First-principles data

| Compound | System | Theory | Remark | Result |
|---|---|---|---|---|
| zinc blende InP | point defect Fe_In, charge -1, spin 2, about D2d symmetry, nucleus: In with 4 P at 2.56 Å, 8.34 Å from the atom with the most spin, mean of 8 alike | r2SCAN on HSE06 geometries | the isotropic part lacks core polarization; in a test radical the isotropic part was over 25% off the all-electron value | Fermi contact hyperfine parameter a of ¹¹⁵In 2.26 MHz; anisotropic ¹¹⁵In hyperfine interaction constant b (A∥ = a + 2b) 0.13 MHz |
| rhombohedral BaO3Ti | point defect Mg_Ti | HSE06 | - | dNN(Mg–O) at q = +1 1.92 angstrom; displacement of Mg from the lattice site in charge state +1 0.43 angstrom; dNN(Mg–O) at q = 0 2.02 angstrom; displacement of Mg from the lattice site in charge state 0 0.28 angstrom; dNN(Mg–O) at q = -2 2.12 angstrom; displacement of Mg from the lattice site in charge state -2 0.13 angstrom |